Zn2SnO4 (P4122) with Zr on 12.5% of the Zn sites (3.1×10²¹ cm⁻³), periodic array of neutral dopants, site beside 4 O, at the undoped r2SCAN lattice, second-lowest competing form, site symmetry 2 by r2SCAN (remark: not checked against measurements) => total-energy difference relative to the preferred form with 1 site symmetry 0.72 eV, mean nearest-neighbour distance of zirconium 1.979 angstrom, smallest first-neighbour distance around zirconium 1.959 angstrom, maximum nearest-neighbor (NN) distance d$_{max}$ of Zr 1.999 angstrom, off-centre displacement of zirconium 0.03 angstrom